Hf2TiN3 (space group Immm); DFT-r2SCAN (remark: doubtful: it includes the strain energy of another functional's geometry); enthalpy of mixing ΔH_mix from the Fm-3m end members HfN and TiN 4.124 meV/atom
HfTiN2 (space group P4/mmm); DFT-r2SCAN (remark: doubtful: it includes the strain energy of another functional's geometry); enthalpy of mixing ΔH_mix from the Fm-3m end members HfN and TiN 15.10 meV/atom